a-InGaZnO (In:Ga:Zn = 1:3:6), Zn atom (bonded to 4 O; 3.22 Å from the defect) at an O vacancy holding two H (charge +2; as one H on metal and a hydroxyl; the missing O was bonded to 2 Ga and 1 Zn; nearest metals Ga at 1.8 Å, Ga at 1.9 Å, Zn at 2.6 Å, Zn at 3.2 Å and Ga at 3.4 Å) / r2SCAN (remark: not checked against measurements; a learned potential made the glass; without the cell's charged background, about 0.2 eV higher per unit of positive charge; with the core hole its sign may differ) / Zn 1s binding energy shift in the initial-state approximation, relative to the Zn mean in the pristine film: -0.34 eV / defect-induced initial-state shift in the Zn 1s binding energy of the same atom: -0.12 eV
tetragonal (P42/nmc) Hf0.5Zr0.5O2 with Si on 6.25% of the cation sites and Ce on 6.25% of the cation sites, stress-free, one quasi-random Hf14Zr14Si2Ce2O64 cell / r2SCAN+rVV10 (remark: the tetragonal cell is distorted, and is tetragonal only on average) / volume/cation: 33.80 Å3